Calculated properties

PBE0-D3(BJ) on r2SCAN+rVV10 geometries gives the reaction Hf-O + H2O → Hf-OH + H-O of one molecule with one Hf-O bond in amorphous La2Hf2O7 (at one 2.03 Å bond picked for a low transition state, with the attacked Hf bonded to 6 O, and the leaving O to 1 Hf and 3 La at angles of 87°, 95° and 96° to the bond) (remark: a learned potential made the glass) a calculated E_LUMO − E_HOMO at Γ for the starting cell without the molecule of 6.05 eV.

PBEsol ΔSCF on r2SCAN+rVV10 geometries predicts that a surface Ta atom (bonded to H and 10 Ta, and to Si of the adsorbate; level with the adsorbate-free surface's top heavy atom) beside reacted SiH2Cl2 (split into SiH (on Ta), H (on Ta) and 2 × Cl (on Ta)) on Ta(110) (clean surface) (adsorbed at a surface density of 0.81 × 10¹⁴ per cm²) (remark: its lab check passed, but had no case like this; other products may be lower) has a Ta 4f7/2 BE (vs. EF, one-point calibration to experiment) of 21.78 eV and a ΔBE(Ta 4f7/2) vs. the substrate peak of 0.22 eV.